Formula & Functional & Remark & Minimum energy thermochemically required for the reaction at 0 K [eV] \\
\hline
the gas-phase dissociative ionization e⁻ + Mn(allyl) → Mn + allyl⁺ + 2 e⁻ & PBE0-D3(BJ)//ωB97X-D3(BJ) & not checked against measurements & 9.47 \\
polar dissociation of an isolated COI2 molecule to CI2⁺ and O⁻ by electron impact & PBE0-D3(BJ)//ωB97X-D3(BJ) & not checked against measurements & 14.04 \\